* CuLi4Br5 (R3m): PET-MAD-S 1.6 (machine-learned potential) GH 7.53 GPa, VRH-averaged elastic modulus E 20.55 GPa, stiffness matrix element C11 39.37 GPa, stiffness matrix element C12 21.37 GPa, stiffness matrix element C13 16.41 GPa, stiffness matrix element C33 39.61 GPa
* Fe2In3 (P-3m1): PBEsol K0 93 GPa
* Nb2Ru3 (I4/mmm): MACE-MPA-0 (machine-learned potential) GH 46.26 GPa, VRH-averaged elastic modulus E 129.6 GPa, stiffness matrix element C11 278.2 GPa, stiffness matrix element C12 256.5 GPa, stiffness matrix element C13 163.8 GPa, stiffness matrix element C33 262.9 GPa
* LaGdO3 (P2/c): SevenNet-0 (machine-learned potential) K0 117 GPa
* ReCl6 (P-31m), (0001) plane strained biaxially by -2%: rev-vdW-DF2 net magnetization 0.13 μB/atom
* SnGeSeTe (P2_1/m): rev-vdW-DF2 calculated VBM–CBM gap 0.38 eV
* B4PBiSb2 (Pmm2): PBEsol ΔHf 0.39 eV per atom
* Zn4SeTe2S (Cm): GLLB-SC average electron effective mass 0.13 m_0
* WTa2Mo2C5 (R3m): r2SCAN ΔHf -0.19 eV per atom
* GaCsCl3 (Pm-3m), relaxed from P1: r2SCAN K0 35 GPa
* Hf2SnS4Se2 (P3m1), at 2 GPa: rev-vdW-DF2 atomic volume 22.2 Å^3/atom
* NbRb2FrTe4 (I-42m): PBEsol ΔHf -0.71 eV per atom
* SmNaSe2 (R-3m): r2SCAN ΔHf -1.84 eV per atom
* FeB2 (P6/mmm): WC net magnetization 0.22 μB/atom
* MoW5Nb (Fmm2), (010) plane strained biaxially by -2%: r2SCAN lattice constant a 3.114 angstrom, b lattice parameter 4.573 angstrom, lattice constant c 30.93 angstrom, crystallographic density Dx 16.70 g/cm³, average nearest-neighbour interatomic distance 2.690 angstrom, shortest W–X distance (X in the first shell) 2.677 angstrom
* InGeSb (R3m): r2SCAN N(E) within ~0.2 eV of EF 0.341 states/eV per atom, average vF 7.752 10⁵ m/s
* ZnGeSi2N4 (I-4): r2SCAN crystallographic density Dx 4.620 g/cm³, average nearest-neighbour interatomic distance 1.858 angstrom, lattice constant a 4.708 angstrom, lattice constant c 8.115 angstrom, average Zn-site bond length (4 nearest neighbors) 2.139 angstrom
* FeOCl (P2/c), lattice fixed to that of FeOBr: HSE06 net magnetization 0.00 μB/atom
* Ga2Pu (P6/mmm): PBEsol wavenumber of the lowest-lying optical phonon at the Brillouin zone centre (negative if imaginary) 81.72 1/cm
* Sn7Ge2Si5 (R3m): PET-OMAD-S (machine-learned potential) stiffness matrix element C44 21.22 GPa, polycrystalline Poisson's ratio ν (Hill average) 0.302, estimated Vickers hardness (empirical correlation) 3.755 GPa, longitudinal sound velocity vl (polycrystalline) 4.247 km s⁻¹, transverse sound velocity vt of the polycrystalline aggregate 2.263 km s⁻¹, Debye temperature ΘD from the average sound velocity 250.0 K
* Mo3Ti3C4 (P3m1): PET-OMat-S (machine-learned potential) ΔHf -0.32 eV per atom
* Ni2AgAl4 (R-3m): r²SCAN+rVV10 atomic volume 15.8 Å^3/atom
* CaIrPb2 (Cmcm), -1% biaxial strain in the (001) plane: PET-OMAD-S (machine-learned potential) total energy per atom referenced to zero strain 1.179 meV per atom, ⟨σ∥⟩ (tension positive) -0.805 GPa
* Cu2GeP2 (I-42d), lattice fixed to that of Cu2SiP2: PBEsol+D3(BJ) calculated VBM–CBM gap 0.00 eV